First-principles data

Formula; Symmetry; Theory; Remark; Bulk over shear modulus; Longitudinal sound speed [km/s]; Transverse sound speed [km/s]; Mean sound speed [km/s]; Debye temperature [K]; Minimum lattice thermal conductivity [W/(m K)]
orthorhombic CuMg4Sr; Pmma, #51; DFT-r2SCAN; metallic, and in good metals electrons carry most of the heat; 1.60; 4.84; 2.82; 3.13; 320; 0.69